{"formula": "dissociative ionization of gaseous Ru(OH)2 by electron impact to give Ru(OH) + OH⁺ + 2 e⁻", "xc": "ωB97M-V//ωB97X-D3(BJ)", "remark": "not checked against measurements", "0 K thermochemical threshold energy [eV]": 16.85}
{"formula": "otherwise H-terminated 4H-SiC(0001)", "case": "reaction SiH4(g) → SiH3* + H* (dissociative adsorption) at two neighbouring top atoms (bare Si and bare Si), A = 0.98 nm² per surface cell", "xc": "r2SCAN+rVV10", "product-state bond length of the newly formed Si–Si bond [angstrom]": 2.39, "interatomic distance of the newly created H-Si bond in the reaction product [angstrom]": 1.49}
{"formula": "*CHCHCHCHCH + *O → *CHCHCHCHC + *OH on Ru(10-11)", "xc": "r2SCAN+rVV10//rev-vdW-DF2", "remark": "not checked against measurements", "reaction energy with each species adsorbed separately [eV]": -0.16}
{"formula": "hydrogen adatom on the silicon-terminated TaSi2(10-12) surface", "xc": "rev-vdW-DF2", "remark": "this method missed its lab check", "E_f [reference species: H2(g)] [eV]": -0.36}
{"formula": "1T-HfS2", "sg": "P-3m1, #164", "case": "boron interstitial", "xc": "r2SCAN+rVV10 with HSE06 band edges", "remark": "a lower state may be missing; the guest may have taken a host atom's site", "highest thermodynamically stable charge state [e]": 3}
{"formula": "bare RuAl(110) surface", "case": "S atom (bonded to 2 H, and to 2 Ru of the surface) of intact adsorbed H2S, at a coverage of 1.00/nm²", "xc": "RPBE ΔSCF on r2SCAN+rVV10 geometries", "remark": "its lab check passed, but had no case like this; at best metastable, as a reacted form is lower", "S 2p3/2 core-level binding energy (CLBE, Fermi-level reference, aligned to one measured peak) [eV]": 164.23}
{"formula": "phosphorus substituting for a single rhodium atom 0.8 Å beneath the silicon-terminated (011) surface of RhSi in the MnP structure", "case": "phosphorus atom shifts off its nominal site on relaxing, crystal axes b < a < c", "xc": "r2SCAN+rVV10 on rescaled rev-vdW-DF2 geometries", "remark": "the same calculation in rev-vdW-DF2 missed its lab check on pure metals; metastable, as the impurity lies lower away from the site; reference state: a whole plane shifted sideways, so it may depend on the slab's size", "solute segregation energy (zero at the corresponding site 3.3 Å deep, negative where this site is more stable) [eV]": -1.20}
{"formula": "reaction cod* → cyclo[CH2CH2CHCHCH2CHCHCH]* + H* on Si-terminated PtSi(011) (axes b < a < c)", "case": "cod: 1,5-cyclooctadiene", "xc": "harmonic transition-state theory on rev-vdW-DF2", "remark": "this method missed its lab check on barriers", "log10 of the forward rate coefficient in s⁻¹ at 200 °C": 2.1, "log10 of the forward rate coefficient in s⁻¹ at 300 °C": 3.9, "log10 of the forward rate coefficient in s⁻¹ at 400 °C": 5.1, "log10 γ at 300 °C, γ = reaction probability per gas-surface collision": 0.0}
{"formula": "two-atom system of uncharged N and Sc in free space", "case": "scandium projectile, nitrogen target at rest, energies in the laboratory system, classical scattering by the repulsive branch of the lowest state identified", "xc": "scalar-relativistic r2SCAN", "remark": "not checked against measurements", "nuclear stopping cross-section εn at an incident energy of 421 eV [eV Å²]": 300}
{"formula": "amorphous Al2O3 surface bearing 7.2 OH groups per nm²", "case": "reaction [C3H7O]* + MoCl5 → Cl* + [C3H7O]MoCl4 at a full inhibitor layer of isopropanol (bound by iPrOH + OH* → C3H7O* + H2O; 3.6 per nm²), less one molecule per cell,, A = 1.11 nm² per cell", "xc": "r2SCAN+rVV10", "remark": "an unconfirmed saddle; one patch of a glass that a learned potential made; the slab has a lower form", "q_Bader of the reacting Al atom at the transition state [e]": 2.58, "q_Bader of the reacting O atom at the transition state [e]": -1.10, "q_Bader of the reacting Mo atom at the transition state [e]": 2.22, "q_Bader of the reacting Cl atom at the transition state [e]": -0.68}
{"formula": "N on O's site in amorphous InGaZnO4 of low density (4.75 g/cm³)", "case": "mean over sites", "xc": "r2SCAN", "remark": "a learned potential made the glass; not checked against measurements, and a related check on crystals missed; a single hole may be bound too weakly", "charge-state transition level (+/0) under the CBM [eV]": 1.12, "charge-state transition level (0/-) under the CBM [eV]": 0.45, "charge-state transition level (+/0) referenced to the VBM [eV]": 0.37, "charge-state transition level (0/-) referenced to the VBM [eV]": 1.03}
{"formula": "gas-phase dissociative ionization e⁻ + TiEtCl2 → TiEtCl⁺ + Cl + 2 e⁻", "xc": "r2SCAN-D4//ωB97X-D3(BJ)", "remark": "not checked against measurements", "0 K thermochemical threshold energy [eV]": 11.71}
{"formula": "wurtzite ZnO", "sg": "P63mc", "case": "Ru on Zn's site, charge +3, spin 1/2, about Cs symmetry, nucleus: O with 1 Ru at 1.77 Å and 2 Zn at 2.17 Å, 1.77 Å from the atom with the most spin", "xc": "HSE06", "smallest-magnitude principal value of the ¹⁷O hyperfine tensor [MHz]": 13.3, "¹⁷O HFC principal value Aii (second largest in magnitude) [MHz]": 16.3, "largest-magnitude principal value of the ¹⁷O hyperfine tensor [MHz]": -68.4, "A_iso^core(¹⁷O) [MHz]": 21.6}
{"formula": "bare Mo(110)", "case": "reaction C5H7O2* + H2O → Hacac + OH* at a full inhibitor layer of acetylacetone (enol) (bound by Hacac → C5H7O2* + ½ H2; 3.3 per nm²), 1.54 nm² cell, gas at 10 Pa", "xc": "transition-state theory on optB88-vdW//r2SCAN+rVV10", "remark": "r2SCAN+rVV10 missed its lab check on layers' densities and losses; a higher saddle may lie on the way; the reference surface relaxed to a lower form; with estimated vibrations", "log10 of the reverse rate constant in s⁻¹ at 250 °C": 10.7, "log10 of the reactive uptake coefficient at 250 °C": -12.0}
{"formula": "SiCl2/Ti5Si3(0001) with mixed Si/Ti termination", "xc": "detailed balance with unit sticking on r2SCAN+rVV10//rev-vdW-DF2", "remark": "the same calculation in rev-vdW-DF2 missed its lab check on binding energies; run without spin, with rev-vdW-DF2's change with spin added; the program warned about an electronic state; some starts fell apart, so it may be short-lived", "log10 of the desorption rate constant in s⁻¹ at 200 °C": -23.1, "log10 of the desorption rate constant in s⁻¹ at 300 °C": -16.0, "log10 of the desorption rate constant in s⁻¹ at 400 °C": -11.1}
{"formula": "NH2/NH-terminated amorphous Si3N4 (4.3 NH2/nm², 4.3 NH/nm²)", "case": "reaction Ru(C6H6)(chd) → Ru(C6H6)* + chd (Ru(C6H6)(chd) = (benzene)(1,3-cyclohexadiene)ruthenium) at a full inhibitor layer of acetylacetone (enol) (bound by Hacac + NH2* → C5H7O2* + NH3; 3.4 per nm²), 1.16 nm² surface unit cell, gas-phase pressure of 10 Pa", "xc": "transition-state theory on r2SCAN+rVV10", "remark": "not checked against measurements; a structure isn't fully relaxed; from a constrained structure, not a true saddle; its edge-sharing tetrahedra may be unusually reactive; one patch of a glass that a learned potential made; other bonds change too; the slab has a lower form; with estimated vibrations", "log10 of the frequency factor for reaction of the adsorbed molecule in s⁻¹ at 250 °C": 13.3, "log10 of the forward rate constant from the adsorbed state (s⁻¹) at 250 °C": -56.0}